DFT results

HSE12s predicts that the (110) surface of Y3ScIn4 in P4/mmm (10.3 Å film) (remark: doubtful: it includes the strain energy of another functional's geometry) has a surface energy of 0.92 J m-2.

PBEsol gives Sc₄Ir₂Si (0001) in R3̄m, No. 166 (slab thickness = 14.6 Å) a surface energy of 1.14 J m-2.

r2SCAN+SOC gives PdTeSe (010) in P2₁/m, No. 11 (slab thickness = 11.7 Å) (remark: doubtful: it includes the strain energy of another functional's geometry) a surface energy of 0.71 J m-2.

PBEsol predicts that MgRhPdZn (110) in F4̄3m, No. 216 (slab thickness = 8.6 Å) has a surface energy of 1.64 J m-2.

r²SCAN gives Au₅Ag₂ (001) in C2/c, No. 15 (slab thickness = 14.9 Å) a surface energy of 1.06 J m-2.

vdW-DF-cx predicts that Mg₂Cd₃S₃Se₂ (100) in Imm2, No. 44 (slab thickness = 8.3 Å) (remark: doubtful: it includes the strain energy of another functional's geometry) has a surface energy of 0.55 J m-2.

r²SCAN gives the (110) surface of Ca4AuSnN2 in Amm2 (5.7 Å film) a surface energy of 0.83 J m-2.

HISS predicts that the (010) surface of chromium diarsenide (CrAs₂) in Cmc2₁, No. 36 (slab thickness = 11.3 Å) (remark: doubtful: it includes the strain energy of another functional's geometry) has a surface energy of 1.03 J m-2.

PBEsol gives Fe₃Ni₄Ga (100) in I4/mmm, No. 139 (slab thickness = 3.5 Å) a surface energy of 2.43 J m-2.

PBEsol gives MgCu₂SiS₄ (100) in I4̄2m, No. 121 (slab thickness = 13.4 Å) a surface energy of 1.04 J m-2.

HSEsol gives Y₂AgSe (110) in Cmcm, No. 63 (slab thickness = 3.9 Å) (remark: doubtful: it includes the strain energy of another functional's geometry) a surface energy of 1.22 J m-2.

SevenNet-l3i5+D3(BJ) (machine-learned potential) predicts that Sr₂CN₂F₂ (112̄0) in P3̄m1, No. 164 (slab thickness = 6.0 Å) has a surface energy of 0.71 J m-2.

HSE06 gives YCoSn (100) in Pnma, No. 62 (slab thickness = 14.4 Å) (remark: doubtful: it includes the strain energy of another functional's geometry) a surface energy of 1.47 J m-2.

r²SCAN predicts that Ca₂SnTe₃ (100) in Immm, No. 71 (slab thickness = 8.9 Å) (remark: doubtful) has a surface energy of 0.44 J m-2.

r2SCAN+D4 gives Ba₈ZnGa₂ (110) in C2/m, No. 12 (slab thickness = 11.0 Å) a surface energy of 0.47 J m-2.

r²SCAN predicts that NiAgCu₄Al₂ (112̄0) in R3m, No. 160 (slab thickness = 4.1 Å) has a surface energy of 1.43 J m-2.

LDA predicts that the (100) surface of IrB in Cmcm (6.0 Å film) (remark: doubtful: it includes the strain energy of another functional's geometry) has a surface energy of 3.03 J m-2.

MACE-MPA-0 (machine-learned potential) predicts that the (100) surface of GaAlAsSb in Pmm2 (18.8 Å film) has a surface energy of 0.51 J m-2.

HSE06 gives BaPd₂Ga (100) in Pmmn, No. 59 (slab thickness = 8.7 Å) (remark: doubtful: it includes the strain energy of another functional's geometry) a surface energy of 0.81 J m-2.

HSE06 gives La₂AgAs (001) in Cmcm, No. 63 (slab thickness = 8.8 Å) (remark: doubtful: it includes the strain energy of another functional's geometry) a surface energy of 0.59 J m-2.

rev-vdW-DF2 gives L12 titanium trialuminide (111) in Pm3̄m, No. 221 (slab thickness = 4.6 Å) (remark: doubtful: it includes the strain energy of another functional's geometry) a surface energy of 1.42 J m-2.

SevenNet-l3i5 (machine-learned potential) gives the (100) surface of BaGeO3 in P212121 (9.1 Å film) a surface energy of 0.57 J m-2.

BEEF-vdW gives the (111) surface of Nb2Ru6B in Fm-3m (9.1 Å film) (remark: doubtful: it includes the strain energy of another functional's geometry) a surface energy of 2.73 J m-2.

rigid-ion Morse (force field) predicts that the (11-20) surface of BaSnO3 in R-3 (11.4 Å film) has a surface energy of 1.14 J m-2.

HSE12s predicts that Ag₃Zn₂F₈ (010) in C2/m, No. 12 (slab thickness = 9.6 Å) (remark: doubtful: it includes the strain energy of another functional's geometry) has a surface energy of 0.25 J m-2.

LDA gives Y₅SiSe₅ (010) in C2/m, No. 12 (slab thickness = 8.5 Å) (remark: doubtful: it includes the strain energy of another functional's geometry) a surface energy of 0.75 J m-2.

MACE-MPA-0 (machine-learned potential) predicts that the (110) surface of Sn3AsTe2 in I4/mmm (9.1 Å film) has a surface energy of 0.22 J m-2.

PBEsol gives the (101) surface of AgBiOSe in P4/nmm (7.3 Å film) a surface energy of 0.64 J m-2.

HSE06 gives TiTa (001) in P4/nmm, No. 129 (slab thickness = 19.3 Å) (remark: doubtful: it includes the strain energy of another functional's geometry) a surface energy of 1.51 J m-2.

r²SCAN gives ScZrP₂ (112̄0) in R3̄m, No. 166 (slab thickness = 5.5 Å) a surface energy of 1.72 J m-2.

HSE06 predicts that Ti₂Nb₂C₃N (112̄0) in R3̄m, No. 166 (slab thickness = 7.7 Å) (remark: doubtful: it includes the strain energy of another functional's geometry) has a surface energy of 3.34 J m-2.

PET-MAD-S 1.6 (machine-learned potential) predicts that Sc₄S (101̄1) in R3̄m, No. 166 (slab thickness = 11.7 Å) has a surface energy of 1.27 J m-2.